Q: What does r²SCAN+D3(BJ)-ATM give for the SnGaMg4 (101) surface (P4/mmm) (3.8 Å slab)?
A: The computed Eg is 0.0 eV.

Task: estimate the DFT (LDA) result for the neutral Pt vacancy (next to 8 Pt, 2 W and 2 Zn) in ZnPt6W (P4/mmm) (32-atom supercell).
Answer: electronic DOS in a window of about ±0.4 eV centered on the Fermi energy 0.548 states/eV per atom

Task: estimate the DFT-HSE06 result for a (100)-oriented film of RhPtLaGe2 (~8 Å thick, indexed on the ordered crystal's axes, outermost Pt replaced by Ir).
Answer: work function φ 3.9 eV

Q: What does rSCAN give for GaYN2 (P3m1)?
A: The computed Eg is 1.3 eV.

Q: What does DFT-PBEsol give for a (001)-oriented film of LaSi (lanthanum monosilicide) (roughly 12 Å in thickness, outermost La sites occupied by Sr)?
A: The work function φ is 3.1 eV.

Task: estimate the PET-OMAD-S (machine-learned potential) result for Ag substituting for Mg in half-Heusler MgNiSb (F-43m) (1 in 8).
Answer: substitution energy 1.3 eV

Task: estimate the DFT-r2SCAN result for the neutral O vacancy (next to 2 Fe and 2 Ni) in inverse spinel diiron nickel tetraoxide (Imma) (relative to the pure elements, supercell of 28 atoms).
Answer: defect formation enthalpy ΔHf 3.6 eV

Task: estimate the TM result for the MoTa4 (0001) surface (R-3m) (14.1 Å slab).
Answer: electronic DOS in a window of about ±0.2 eV centered on the Fermi energy 1.249 states/eV per atom

Task: estimate the PBEsol+DMFT result for Sn substituting for Si in VSi2 (I4/mmm) (1 in 18).
Answer: largest screened d-shell local moment in the paramagnetic phase 0.177 Bohr magnetons and maximum short-time (τ = 0) d-shell moment 1.843 Bohr magnetons

Q: What does DFT (LDA) give for neutral Sc on the Te site in Sc2SbTe (R3m) (28-atom supercell)?
A: The electronic DOS in a window of about ±0.4 eV centered on the Fermi energy is 0.797 states/eV per atom.

Q: What does DFT-r2SCAN give for the neutral La vacancy in Al4ZnCu3La2 (P-4m2) (relative to the pure elements, supercell of 30 atoms)?
A: The defect formation enthalpy ΔHf is 4.3 eV.

Q: What does rVV10 give for Pt2SnS2Se4 (C2/m) (remark: doubtful: the average over energy may be far from the value at the Fermi level itself, and can even change the other way)?
A: The electronic DOS in a window of about ±0.4 eV centered on the Fermi energy is 0.166 states/eV per atom.

Task: estimate the r²SCAN+SOC result for AlZr3Se (Cmcm).
Answer: electronic DOS in a window of about ±0.4 eV centered on the Fermi energy 0.558 states/eV per atom

Task: estimate the HSE12 result for a (100)-oriented film of Co2YBGe (~7 Å thick, indexed on the ordered crystal's axes, outermost Co replaced by Pt).
Answer: computed Eg 0.0 eV

Task: estimate the SCAN+rVV10 result for ordered NbMo0.5W1.5CrN2 (I4mm).
Answer: electronic DOS in a window of about ±0.4 eV centered on the Fermi energy 0.321 states/eV per atom, spin polarization ratio near the Fermi energy 4.54 % and largest single-site spin moment (m_max) 2.127 Bohr magnetons

Task: estimate the rev-vdW-DF2 result for a freestanding sheet of SnP2O6F2 (P-3) (2 layers thick).
Answer: cleavage energy 0.2 J m-2

Q: What does DFT-r2SCAN give for the HgK2GeSe4 (100) surface (I-42m) (11.9 Å slab)?
A: The computed Eg is 2.0 eV.

Q: What does DFT-HSE06 give for Ga substituting for Sn (5-fold site) in Sr2Rh4Sn3Sb (C222) (1 in 9)?
A: The substitution energy is 0.0 eV.

Task: estimate the DFT-PBEsol result for CrNb (Pm-3m).
Answer: average volume per atom 14 Å³ per atom

Q: What does DFT-PBEsol give for the FeSc4Te (010) surface (C2/c) (12.1 Å slab)?
A: The electronic DOS in a window of about ±0.2 eV centered on the Fermi energy is 1.250 states/eV per atom.

Q: What does WC give for the neutral Pt vacancy in Pt2Ta (Immm) (27-atom supercell, Ta-rich conditions) (remark: doubtful: it includes the strain energy of another functional's geometry)?
A: The defect formation enthalpy ΔHf is 1.7 eV.

Task: estimate the DFT-HSE06 result for the (101) surface of Ba2TeH2 (I4/mmm) (12.4 Å film).
Answer: height difference between the highest and lowest nuclei in the film 10.88 Å and separation of the closest pair of atoms 2.501 Å

Q: What does DFT-PBEsol give for the neutral Zn vacancy (site 1 of 4) in ordered Cd0.5Zn0.5Se0.5Te0.5 (P1) (32-atom supercell)?
A: The computed largest spacing between adjacent energy levels near the Fermi level is 0.492 eV and the computed E_gap (HOMO-LUMO) is 0.000 eV.

Q: What does DFT-HSE06 give for GaNb2N (P63/mmc)?
A: The electronic DOS in a window of about ±0.4 eV centered on the Fermi energy is 0.366 states/eV per atom.

Q: What does CHGNet 0.3.0 (machine-learned potential) give for the (001) face of Al (aluminium) (P4132) (6.9 Å slab)?
A: The specific surface energy is 0.5 J m-2.
Measurements on Al (fcc, Fm-3m) find a mean surface energy of 1.14 J/m².

Task: estimate the r²SCAN+D3(BJ) result for B incorporated on the N sublattice (site 2 of 2) in AgC4N3 (silver(I) tricyanomethanide) (Ima2) (5.56% B doping).
Answer: lattice parameter a 8.482 Å, lattice parameter c 5.585 Å and d_avg (doped site to nearest atom) 1.398 Å

Q: What does r²SCAN+rVV10 give for PdGeSe3 (C2/m)?
A: The strong optical absorption onset E_onset at 10 μm⁻¹ is 1.792 eV, the reflectivity at 589 nm is 40.09 %, the refractive index at 589 nm is 4.107, the extinction coefficient k at 589 nm is 1.157, the refractive index at 193 nm is 1.898 and the extinction coefficient k at 193 nm is 1.818.

Q: What does HISS give for the ordered In0.5Al0.5P0.5Sb0.5 (11-20) surface (P3m1) (4.2 Å slab)?
A: The computed Eg is 2.5 eV.

Task: estimate the DFT-HSE06 result for the Ni2MgSi2 (100) surface (I4/mmm) (7.6 Å slab).
Answer: electronic DOS in a window of about ±0.2 eV centered on the Fermi energy 0.391 states/eV per atom

Task: estimate the r²SCAN+rVV10+SOC result for PtMnSe4 (P2/m).
Answer: largest single-site spin moment (m_max) 3.482 Bohr magnetons and highest atom-resolved orbital moment mL in absolute value 0.016 Bohr magnetons

Task: estimate the DD-r²SCANH result for neutral N on the C site (site 1 of 2) in ReK3C4N4O2 (P-1) (28-atom supercell) (remark: doubtful: the result may have an error that comes from the set-up or the analysis).
Answer: largest single-site spin moment (m_max) 0.166 Bohr magnetons

Task: estimate the DFT-HSE06 result for Ga2AlAsSb2 (P1).
Answer: strong optical absorption onset E_onset at 10 μm⁻¹ 2.078 eV, reflectivity at 589 nm 37.27 %, refractive index at 589 nm 4.069, extinction coefficient k at 589 nm 0.501, refractive index at 193 nm 1.122 and extinction coefficient k at 193 nm 2.648